Crystal	Symmetry	System	Method	Result
V3Se4	P-1	-0.75% uniaxial strain along [001]	GGA-PBEsol	net spin moment 0.00 Bohr magnetons per atom
tetragonal Sc2CdO4	P-42m	-	GGA-PBEsol	static k value 7.9
monoclinic Ta5Sb	P2/m	-	GGA-PBEsol	lowest zone-center optical phonon frequency (negative if imaginary) 59.07 cm^-1
Mn5Ni	Amm2	-	r²SCAN-L	theoretical energy band gap 0.00 eV
trigonal Al3In3P2As4	P3m1	-	HSE06	theoretical energy band gap 1.35 eV
trigonal TaHfSe4	P-3m1	+1.5% biaxial strain in the (0001) plane	r²SCAN+D3(BJ)	mean density of states in a window of roughly ±0.2 eV centred on EF 0.405 states/eV per atom; E_strain 4.765 meV atom⁻¹; average in-plane normal stress (+ tensile, − compressive) 2.232 GPa
Ta2MoAl7Co	Cm	-	vdW-DF2	E_f -0.26 eV per atom
monoclinic Ta2HfTe6	C2/m	at 1 GPa	vdW-DF2	mean density of states in a window of roughly ±0.2 eV centred on EF 0.579 states/eV per atom